Simulation summary

Q: What does r2SCAN+rVV10 give for Ag2MgAsSe4 (I-4)?
A: The mean Bader basin volume (Ag) is 23.6 Å³, the mean Bader basin volume (Mg) is 7.0 Å³, the mean Bader basin volume (As) is 20.7 Å³ and the mean Bader basin volume (Se) is 33.7 Å³.

Task: estimate the r²SCAN result for CsSi (P-43n).
Answer: mean Bader basin volume (Cs) 42.1 Å³ and mean Bader basin volume (Si) 36.6 Å³

Q: What does r2SCAN+U+rVV10 give for Rb3Mn2PdCl9 (P-3m1)?
A: The mean Bader basin volume (Rb) is 27.1 Å³, the mean Bader basin volume (Mn) is 10.7 Å³, the mean Bader basin volume (Pd) is 15.5 Å³ and the mean Bader basin volume (Cl) is 28.5 Å³.

Task: estimate the r²SCAN result for ScAgGa6 intermetallic (Cmmm).
Answer: mean Bader basin volume (Sc) 11.6 Å³, mean Bader basin volume (Ag) 19.6 Å³ and mean Bader basin volume (Ga) 18.5 Å³

Task: estimate the r2SCAN+rVV10 result for Na8I3Br4 (C2/m).
Answer: mean Bader basin volume (Na) 10.7 Å³, mean Bader basin volume (I) 54.6 Å³ and mean Bader basin volume (Br) 46.1 Å³

Task: estimate the r2SCAN+U result for clinopyroxene CaMnGe2O6.
Answer: mean Bader basin volume (Ca) 11.9 Å³, mean Bader basin volume (Mn) 9.7 Å³, mean Bader basin volume (Ge) 7.9 Å³ and mean Bader basin volume (O) 14.5 Å³

Task: estimate the r2SCAN+rVV10 result for CeS2I2 (P-1).
Answer: mean Bader basin volume (Ce) 19.0 Å³, mean Bader basin volume (S) 28.2 Å³ and mean Bader basin volume (I) 46.9 Å³

Q: What does r²SCAN give for BaScHS2 (P4/mmm)?
A: The mean Bader basin volume (Ba) is 25.7 Å³, the mean Bader basin volume (Sc) is 10.4 Å³, the mean Bader basin volume (H) is 12.0 Å³ and the mean Bader basin volume (S) is 29.2 Å³.

Q: What does r2SCAN+rVV10 give for the bismuth indium sulfide BiInS3 (Pnma)?
A: The mean Bader basin volume (Bi) is 23.6 Å³, the mean Bader basin volume (In) is 15.1 Å³ and the mean Bader basin volume (S) is 26.9 Å³.

Q: What does r2SCAN+rVV10 give for β-glycine (aminoacetic acid) (P2_1)?
A: The mean Bader basin volume (C) is 6.1 Å³, the mean Bader basin volume (H) is 3.6 Å³, the mean Bader basin volume (O) is 15.8 Å³ and the mean Bader basin volume (N) is 12.6 Å³.

Q: What does r²SCAN give for La2Ni3CuGa4 intermetallic (P-4m2)?
A: The mean Bader basin volume (La) is 21.2 Å³, the mean Bader basin volume (Ni) is 16.6 Å³, the mean Bader basin volume (Cu) is 15.6 Å³ and the mean Bader basin volume (Ga) is 17.0 Å³.

Q: What does r2SCAN+rVV10 give for the mercury cadmium bromide HgCd5Br12 (C2/m)?
A: The mean Bader basin volume (Hg) is 20.7 Å³, the mean Bader basin volume (Cd) is 16.9 Å³ and the mean Bader basin volume (Br) is 34.4 Å³.